First-principles data

CoNi (10-10) [#166], d_slab = 3.5 Å by PBEsol → density of states within about 0.2 eV of the Fermi level 1.388 states/eV per atom, spin polarisation near the Fermi level -76.76 %, largest spin moment on one atom 1.873 μB